DFT results

DFT (r2SCAN) predicts that Mg₂Cd₄S₃Se₃ [P3m1] (+1% (0001) biaxial strain) has a lattice constant a of 4.250 Å, a lattice constant c of 20.32 Å, a mass density of 4.343 g/cm^3, a mean nearest-neighbor separation of 2.552 Å, a smallest first-neighbour distance of sulfur of 2.455 Å and a first-shell S bond distance (max.) of 2.572 Å.
HSE06+D3 gives chlorosilane [Cmc2₁] (at 4 GPa) a lattice constant a of 6.406 Å, a b lattice parameter of 5.104 Å, a lattice constant c of 7.724 Å, a mass density of 1.751 g/cm^3 and a mean nearest-neighbor separation of 1.585 Å.
DFT (r2SCAN) predicts that Hf₂SnSb₃ [P-4m2] has a lattice constant a of 4.057 Å, a lattice constant c of 8.683 Å, a mass density of 9.770 g/cm^3, a mean nearest-neighbor separation of 2.970 Å and an average distance d_avg from Sb to the 5 nearest atoms of 2.998 Å.
DFT (r2SCAN) predicts that LuScIn₄S₈ [C2/m] (-2% (010) biaxial strain) has a lattice constant a of 13.29 Å, a b lattice parameter of 7.922 Å, a lattice constant c of 7.639 Å, a mass density of 4.715 g/cm^3, a mean nearest-neighbor separation of 2.572 Å and a smallest first-neighbour distance of sulfur of 2.527 Å.
DFT (r2SCAN) gives Hf₃TiP₄ [P3m1] a lattice constant a of 3.629 Å, a lattice constant c of 12.18 Å, a mass density of 8.454 g/cm^3, a mean nearest-neighbor separation of 2.550 Å, a smallest first-neighbour distance of titanium of 2.454 Å and a first-shell Ti bond distance (max.) of 2.605 Å.
DFT (PBEsol) gives Cu₄As [I4/m] a lattice constant a of 5.794 Å, a lattice constant c of 3.665 Å, a mass density of 8.882 g/cm^3 and a mean nearest-neighbor separation of 2.541 Å.
HSE06+D3 predicts that CdI2-type SiS2 [P-3m1] (-1% uniaxial strain along [11-20]) has a lattice constant a of 3.254 Å, a lattice constant c of 5.976 Å, a mass density of 2.811 g/cm^3, a mean nearest-neighbor separation of 2.278 Å, a smallest first-neighbour distance of sulfur of 2.278 Å and a first-shell S bond distance (max.) of 2.294 Å. Measurements on unstrained SiS2 (Ibam) find a density of 2020 kg/m³ (298 K).
DFT (r2SCAN) gives Pb4S2SeTe [P4mm] a lattice constant a of 4.365 Å, a lattice constant c of 12.58 Å, a mass density of 7.617 g/cm^3 and a mean nearest-neighbor separation of 2.905 Å.
DFT (r2SCAN) gives VNi [P2₁/m] (+1.6% [010] uniaxial strain) a lattice constant a of 2.474 Å, a b lattice parameter of 4.214 Å, a lattice constant c of 4.508 Å, a mass density of 7.759 g/cm^3, a mean nearest-neighbor separation of 2.462 Å and a smallest first-neighbour distance of vanadium of 2.462 Å.
DFT (r2SCAN) predicts that Sr₂TaNbF₁₄ [Pm] (-0.75% (001) biaxial strain) has a lattice constant a of 4.836 Å, a b lattice parameter of 7.162 Å, a lattice constant c of 6.763 Å, a mass density of 5.085 g/cm^3, a mean nearest-neighbor separation of 2.012 Å and a smallest first-neighbour distance of tantalum of 1.913 Å.
DFT (r2SCAN) predicts that Al₅P₂As₃ [I-4m2] (at 3 GPa) has a lattice constant a of 3.915 Å, a lattice constant c of 27.63 Å, a mass density of 3.306 g/cm^3, a mean nearest-neighbor separation of 2.391 Å, a smallest first-neighbour distance of arsenic of 2.418 Å and a first-shell As bond distance (max.) of 2.419 Å.
DFT (r2SCAN) gives BaSr₃Mg₂As₄ [Cm] a lattice constant a of 16.71 Å, a b lattice parameter of 4.468 Å, a lattice constant c of 8.010 Å, a mass density of 4.156 g/cm^3, a mean nearest-neighbor separation of 2.869 Å and a conventional-cell β of 90.72 °.